1. aqueous conversion of [Zr(C2H5NO2)(OH)2(H2O)4]²⁺ (distorted dodecahedral, singlet, ligand bound by 2 carboxyl O, protonated at amine N) to [Zr(C2H5NO2)(OH)2(H2O)3]²⁺ (octahedral, singlet, ligand bound by 1 carboxyl O, protonated at amine N), balanced by liquid water; ligand, in any protonation state: glycinate: LC-ωPBE-D3(BJ)/SMD//B3LYP-D4 with no outer waters (remark: not checked against measurements) standard-state Gibbs free energy change (25 °C) -6.4 kJ mol⁻¹
2. aqueous conversion of [Zn(NH3)(H2O)5]²⁺ (octahedral, singlet) to [Zn(NH3)(H2O)4]²⁺ (trigonal bipyramidal, singlet), any H2O consumed or released counted as liquid water: r²SCAN-D4/SMD//B3LYP-D4 with no outer waters (remark: not checked against measurements) standard-state Gibbs free energy change (25 °C) 10.6 kJ mol⁻¹
3. aqueous conversion of [Ag(SO4)(H2O)3]⁻ (distorted tetrahedral, singlet, ligand bound by 1 sulfuryl O) to [Ag(SO4)(H2O)]⁻ (linear, singlet, ligand bound by 1 sulfuryl O), balanced by liquid water; ligand, in any protonation state: sulfate: ωB97M-V/SMD//B3LYP-D4 with no outer waters (remark: not checked against measurements; a structure keeps a stray imaginary mode) standard-state Gibbs free energy change (25 °C) -0.5 kJ mol⁻¹
4. aqueous conversion of [BaCl(H2O)7]⁺ (distorted dodecahedral, singlet) to [BaCl(H2O)6]⁺ (pentagonal bipyramidal, singlet), any H2O consumed or released counted as liquid water: LC-ωPBE-D3(BJ)/SMD//B3LYP-D4 with no outer waters (remark: not checked against measurements) standard-state Gibbs free energy change (25 °C) -2.2 kJ mol⁻¹
5. aqueous conversion of [Ce(NH2O)(H2O)6]²⁺ (dodecahedral, doublet, ligand bound by 1 O on N and 1 amine N) to [Ce(NH2O)(H2O)7]²⁺ (capped square antiprismatic, doublet, ligand bound by 1 O on N and 1 amine N), balanced by liquid water; ligand, in any protonation state: hydroxylamine: ωB97M-V/SMD//B3LYP-D4 with 12 explicit outer waters and a learned potential's vibrations (remark: not checked against measurements; unsure by about 10 kJ/mol) standard-state Gibbs free energy change (25 °C) 3.0 kJ mol⁻¹
6. the aqueous conversion of [In(NH2OH)(OH)(H2O)4]²⁺ (octahedral, singlet, ligand bound by 1 O on N, protonated at amine N) to [In(NH2OH)(OH)(H2O)4]²⁺ (octahedral, singlet, ligand bound by 1 amine N, protonated at O on N), ligand, in any protonation state: hydroxylamine: ωB97M-V/SMD//B3LYP-D4 with no outer waters (remark: not checked against measurements) standard-state Gibbs free energy change (25 °C) 8.7 kJ mol⁻¹
7. aqueous conversion of [Fe(C2H2N3)(H2O)5]⁺ (octahedral, quintet, ligand bound by 1 ring N) to [Fe(C2H3N3)(OH)(H2O)3]⁺ (trigonal bipyramidal, quintet, ligand bound by 1 ring N, protonated at ring N), balanced by liquid water; ligand, in any protonation state: 1,2,4-triazole: ωB97M-V/SMD//B3LYP-D4 with no outer waters (remark: not checked against measurements) standard-state Gibbs free energy change (25 °C) 14.7 kJ mol⁻¹
8. the aqueous conversion of [Au(C2H3N3)(OH)] (linear, singlet, ligand bound by 1 ring N, protonated at ring N) to [Au(C2H2N3)(H2O)] (linear, singlet, ligand bound by 1 ring N), balanced by liquid water; ligand, in any protonation state: 1,2,4-triazole: PBE0-D3(BJ)/SMD//B3LYP-D4 with no outer waters (remark: not checked against measurements) standard-state Gibbs free energy change (25 °C) 9.1 kJ mol⁻¹
9. the aqueous conversion of [Ru(NH2OH)3(H2O)3]³⁺ (octahedral, doublet, ligand bound by 2 O on N and 1 amine N, protonated at O on N and amine N ×2) to [Ru(NH2OH)3(H2O)3]³⁺ (octahedral, doublet, ligand bound by 1 O on N and 2 amine N, protonated at O on N ×2 and amine N), ligand, in any protonation state: hydroxylamine: ωB97M-V/SMD//B3LYP-D4 with 12 explicit outer waters and a learned potential's vibrations (remark: not checked against measurements; unsure by about 10 kJ/mol) standard-state Gibbs free energy change (25 °C) 23.0 kJ mol⁻¹
10. the aqueous conversion of [FeF3(OH)(H2O)2]⁻ (distorted octahedral, sextet) to [FeF3(OH)]⁻ (tetrahedral, sextet), balanced by liquid water: PBE0-D3(BJ)/SMD//B3LYP-D4 with no outer waters (remark: not checked against measurements) standard-state Gibbs free energy change (25 °C) -28.7 kJ mol⁻¹
11. the aqueous conversion of [Bi(C6H5N3)(H2O)8]³⁺ (tricapped trigonal prismatic, singlet, ligand bound by 1 ring N, protonated at ring N) to [Bi(C6H5N3)(H2O)6]³⁺ (capped trigonal prismatic, singlet, ligand bound by 1 ring N, protonated at ring N), balanced by liquid water; ligand, in any protonation state: benzotriazole: PBE0-D3(BJ)/SMD//B3LYP-D4 with no outer waters (remark: not checked against measurements) standard-state Gibbs free energy change (25 °C) -2.7 kJ mol⁻¹
12. aqueous conversion of [MoO2(C2H5O2)(OH)(H2O)] (distorted octahedral, singlet, ligand bound by 1 alcohol O and 1 alcohol OH, protonated at coordinated alcohol O) to [MoO2(C2H6O2)(OH)2] (trigonal bipyramidal, singlet, ligand bound by 1 alcohol OH, protonated at alcohol O and coordinated alcohol O), balanced by liquid water; ligand, in any protonation state: ethylene glycol: ωB97M-V/SMD//B3LYP-D4 with no outer waters (remark: not checked against measurements) standard-state Gibbs free energy change (25 °C) 12.9 kJ mol⁻¹
13. aqueous conversion of [Al(C6H13NO4)(OH)(H2O)4]²⁺ (octahedral, singlet, ligand bound by 1 carboxyl O, protonated at alcohol O ×2 and amine N) to [Al(C6H12NO4)(H2O)2]²⁺ (octahedral, singlet, ligand bound by 2 alcohol OH, 1 amine N and 1 carboxyl O, protonated at coordinated alcohol O ×2), balanced by liquid water; ligand, in any protonation state: bicinate: ωB97M-V/SMD//B3LYP-D4 with 12 explicit outer waters and a learned potential's vibrations (remark: not checked against measurements; unsure by about 10 kJ/mol) standard-state Gibbs free energy change (25 °C) 10.0 kJ mol⁻¹
14. the aqueous conversion of C10H17N2O8⁺ (singlet, protonated at amine N ×2 and carboxyl O ×3) to C10H17N2O8⁺ (singlet, protonated at amine N and carboxyl O ×4), ligand, in any protonation state: ethylenediaminetetraacetate: r²SCAN-D4/SMD//B3LYP-D4 with no outer waters (remark: not checked against measurements) standard-state Gibbs free energy change (25 °C) 2.3 kJ mol⁻¹
15. aqueous conversion of [Sn(C2H6O7P2)(H2O)3] (roughly square pyramidal, singlet, ligand bound by 2 phosphoryl O, protonated at alcohol O and phosphoryl O ×2) to [Sn(C2H6O7P2)(H2O)2] (seesaw, singlet, ligand bound by 2 phosphoryl O, protonated at alcohol O and phosphoryl O ×2), balanced by liquid water; ligand, in any protonation state: 1-hydroxyethane-1,1-diphosphonate: LC-ωPBE-D3(BJ)/SMD//B3LYP-D4 with no outer waters (remark: not checked against measurements) standard-state Gibbs free energy change (25 °C) -10.9 kJ mol⁻¹
16. aqueous conversion of [Cu(C2O4)(OH)]²⁻ (linear, singlet, ligand bound by 1 carboxyl O) to [Cu(C2O4)(OH)]²⁻ (T-shaped, singlet, ligand bound by 2 carboxyl O), ligand, in any protonation state: oxalate: ωB97M-V/SMD//B3LYP-D4 with 12 explicit outer waters and a learned potential's vibrations (remark: not checked against measurements; unsure by about 10 kJ/mol) standard-state Gibbs free energy change (25 °C) 29.0 kJ mol⁻¹
17. aqueous conversion of [Zn(C2H7O7P2)(H2O)4]⁺ (octahedral, singlet, ligand bound by 2 phosphoryl O, protonated at alcohol O and phosphoryl O ×3) to [Zn(C2H7O7P2)(H2O)5]⁺ (octahedral, singlet, ligand bound by 1 phosphoryl O, protonated at alcohol O and phosphoryl O ×3), balanced by liquid water; ligand, in any protonation state: 1-hydroxyethane-1,1-diphosphonate: ωB97M-V/SMD//B3LYP-D4 with no outer waters (remark: not checked against measurements) standard-state Gibbs free energy change (25 °C) 4.9 kJ mol⁻¹
18. [HfF(OH)3(H2O)2](aq) (distorted Oh, singlet) → [HfF(OH)3(H2O)](aq) (TBP, singlet), any H2O consumed or released counted as liquid water: ωB97M-V/SMD//B3LYP-D4 with no outer waters (remark: not checked against measurements) standard-state Gibbs free energy change (25 °C) 18.4 kJ mol⁻¹
19. aqueous conversion of [SiO(C2H5O2)(OH)2]⁻ (tetrahedral, singlet, ligand bound by 1 alcohol O, protonated at alcohol O) to [Si(C2H5O2)(OH)4]⁻ (trigonal bipyramidal, singlet, ligand bound by 1 alcohol O, protonated at alcohol O), balanced by liquid water; ligand, in any protonation state: ethylene glycol: r²SCAN-D4/SMD//B3LYP-D4 with no outer waters (remark: not checked against measurements) standard-state Gibbs free energy change (25 °C) 22.6 kJ mol⁻¹
20. aqueous conversion of [CdCl(OH)(H2O)3] (distorted trigonal bipyramidal, singlet) to [CdCl(OH)(H2O)] (T-shaped, singlet), any H2O consumed or released counted as liquid water: LC-ωPBE-D3(BJ)/SMD//B3LYP-D4 with no outer waters (remark: not checked against measurements) standard-state Gibbs free energy change (25 °C) 1.2 kJ mol⁻¹
21. aqueous conversion of [La(HO2)(H2O)7]²⁺ (distorted capped square antiprismatic, singlet, ligand bound by 1 O and 1 OH, protonated at coordinated O) to [La(HO2)(H2O)5]²⁺ (capped trigonal prismatic, singlet, ligand bound by 1 O and 1 OH, protonated at coordinated O), balanced by liquid water; ligand, in any protonation state: peroxide: PBE0-D3(BJ)/SMD//B3LYP-D4 with no outer waters (remark: not checked against measurements) standard-state Gibbs free energy change (25 °C) 0.3 kJ mol⁻¹
22. aqueous conversion of [Ga(C6H5O2)(H2O)4]²⁺ (octahedral, singlet, ligand bound by 1 phenolic O and 1 phenolic OH, protonated at coordinated phenolic O) to [Ga(C6H5O2)(H2O)5]²⁺ (octahedral, singlet, ligand bound by 1 phenolic O, protonated at phenolic O), balanced by liquid water; ligand, in any protonation state: catecholate: LC-ωPBE-D3(BJ)/SMD//B3LYP-D4 with no outer waters (remark: not checked against measurements) standard-state Gibbs free energy change (25 °C) 9.4 kJ mol⁻¹
23. the aqueous conversion of [Co(NH3)(H2O)5]³⁺ (octahedral, singlet) to [Co(NH3)(H2O)5]³⁺ (octahedral, quintet): r²SCAN-D4/SMD//B3LYP-D4 with no outer waters (remark: not checked against measurements) standard-state Gibbs free energy change (25 °C) 58.1 kJ mol⁻¹
24. aqueous conversion of [TaO(OH)4(H2O)]⁻ (distorted octahedral, singlet) to [TaO(OH)4]⁻ (trigonal bipyramidal, singlet), any H2O consumed or released counted as liquid water: LC-ωPBE-D3(BJ)/SMD//B3LYP-D4 with no outer waters (remark: not checked against measurements) standard-state Gibbs free energy change (25 °C) -3.8 kJ mol⁻¹